DFT results

[r²SCAN+D3(BJ)] Nb₂SSe₃ (space group No. 156): electronic density of states near the Fermi level (within about 0.2 eV) = 0.920 states/eV per atom, VRH shear modulus G = 22.99 GPa, E_Hill = 59.66 GPa, C11 = 159.9 GPa, C12 = 56.43 GPa, C13 = 10.05 GPa
[PBEsol] SnCd₂MgO₄ (space group No. 44), at a pressure of 20 GPa: electronic density of states near the Fermi level (within about 0.2 eV) = 0.154 states/eV per atom
[PBEsol] Zn₂Co₂Ce₃ (space group No. 12): electronic density of states near the Fermi level (within about 0.2 eV) = 1.758 states/eV per atom
[r²SCAN-L] 1T-PdSe2 (space group P-3m1): electronic density of states near the Fermi level (within about 0.2 eV) = 0.400 states/eV per atom, ⟨vF⟩ = 4.631 10⁵ m/s
[SCAN] YSe (space group No. 216): electronic density of states near the Fermi level (within about 0.2 eV) = 0.536 states/eV per atom, ⟨vF⟩ = 5.671 10⁵ m/s, energy difference ΔE vs. the rock salt (B1) structure = 414.3 meV/atom
[WC] MnB4 (space group Immm): electronic density of states near the Fermi level (within about 0.2 eV) = 0.152 states/eV per atom, near-EF spin polarization = -16.03 %, highest spin magnetic moment among all atomic sites = 0.547 Bohr magnetons
[LDA] Ge₂S₃Te (space group No. 156), lattice fixed to that of Sn₂S₃Te: electronic density of states near the Fermi level (within about 0.2 eV) = 0.337 states/eV per atom
[r2SCAN] IrPbF₆ (space group No. 148): electronic density of states near the Fermi level (within about 0.2 eV) = 0.843 states/eV per atom, near-EF spin polarization = -99.69 %, highest spin magnetic moment among all atomic sites = 0.693 Bohr magnetons
[r2SCAN] RhPbF₆ (space group No. 166), lattice fixed to that of BaRhF₆: electronic density of states near the Fermi level (within about 0.2 eV) = 0.707 states/eV per atom, near-EF spin polarization = -99.73 %, highest spin magnetic moment among all atomic sites = 0.675 Bohr magnetons
[HSE12s] Al₅Cu₂NiIr₂ (space group No. 8), +3% biaxial strain parallel to (010): electronic density of states near the Fermi level (within about 0.2 eV) = 0.291 states/eV per atom
[r2SCAN] CdNbPt2 (space group P4/mmm), on the lattice of MgNbPt2: electronic density of states near the Fermi level (within about 0.2 eV) = 0.414 states/eV per atom
[HSE06] CuNiH₆ (space group No. 148): electronic density of states near the Fermi level (within about 0.2 eV) = 0.112 states/eV per atom
[PBEsol] Co₅VNb₄ (space group No. 123): electronic density of states near the Fermi level (within about 0.2 eV) = 1.117 states/eV per atom
[PBEsol] GaBSb₂ (space group No. 160), lattice fixed to that of InBSb₂: electronic density of states near the Fermi level (within about 0.2 eV) = 0.116 states/eV per atom
[PBEsol] Pb₃Sn₅Si₂ (space group No. 44), -4.5% biaxial strain parallel to (010): electronic density of states near the Fermi level (within about 0.2 eV) = 0.231 states/eV per atom, avg. in-plane stress (+ = tension) = -2.532 GPa
[mTASK] V₃Nb₂N₅ (space group No. 187): electronic density of states near the Fermi level (within about 0.2 eV) = 0.103 states/eV per atom